{"formula": "WMo2Te6", "sg": "P-6m2, no. 187", "case": "V_Te^0 center (site 2 of 3), pure-element reservoirs, 36-atom supercell", "xc": "LDA", "remark": "doubtful: it includes the strain energy of another functional's geometry", "E_form [eV]": 3.2}
{"formula": "Rb2Al2Se3S", "sg": "Pm, no. 6", "xc": "r²SCAN", "V/N [Å^3/atom]": 34}
{"formula": "FeRh5Ga4", "sg": "P4/mmm, no. 123", "case": "(101) surface, d_slab = 11.7 Å", "xc": "r2SCAN+rVV10", "remark": "doubtful: it includes the strain energy of another functional's geometry", "γ_surf [J m-2]": 2.5}
{"formula": "CePd2Si2", "sg": "I4/mmm", "xc": "HSE06", "density of states within about 0.2 eV of the Fermi energy [states/eV per atom]": 0.390, "spin polarization P close to the Fermi level [%]": -0.76, "largest atomic spin magnetic moment [μ_B]": 0.960, "measured": "ordered moment 0.7 μB (for Ce)"}
{"formula": "Na3LiWO5", "sg": "P-1, no. 2", "case": "(100) surface, d_slab = 10.4 Å", "xc": "PBEsol", "γ_surf [J m-2]": 0.9}
{"formula": "Fe3Pt6MnNi2", "sg": "C2/m", "xc": "HSE12s", "remark": "not the ground state", "density of states within about 0.4 eV of the Fermi energy [states/eV per atom]": 0.227, "spin polarization P close to the Fermi level [%]": -18.65, "largest atomic spin magnetic moment [μ_B]": 4.469, "enthalpy of mixing ΔH_mix from the P4/mmm end members FePt2Ni and FePt2Mn [meV/atom]": 9.676}
{"formula": "AlV3O6", "sg": "Cm, no. 8", "xc": "r²SCAN", "density of states within about 0.4 eV of the Fermi energy [states/eV per atom]": 0.329, "spin polarization P close to the Fermi level [%]": 99.85, "largest atomic spin magnetic moment [μ_B]": 1.950}
{"formula": "Rb2PdH4", "sg": "I4/mmm, no. 139", "case": "(100) surface, d_slab = 12.0 Å", "xc": "r2SCAN+rVV10", "computed minimum direct energy gap [eV]": 2.922}
{"formula": "MgAg2SiSe4", "sg": "I-42m", "xc": "PBEsol", "remark": "doubtful", "relative permittivity εr (electronic contribution, averaged over directions)": 7.695, "directionally averaged long-wavelength refractive index": 2.774}
{"formula": "Ba2NH", "sg": "P-3m1, no. 164", "case": "(11-20) surface, d_slab = 7.7 Å", "xc": "SCAN", "remark": "doubtful: it includes the strain energy of another functional's geometry", "γ_surf [J m-2]": 0.5}
{"formula": "Ti6Ta2Mo", "sg": "P-3", "case": "(0001) surface, 5.6 Å film", "xc": "N12", "remark": "doubtful: the cells may differ in a second way, such as a distortion that only some of them made, so their differences needn't come from the stated change", "density of states within about 0.2 eV of the Fermi energy [states/eV per atom]": 1.793}
{"formula": "Zr3Ge2SiN8", "sg": "Imm2, no. 44", "case": "Si_i^0 center, 28 atoms/cell", "xc": "r²SCAN", "greatest distance moved by any host atom [Å]": 1.816}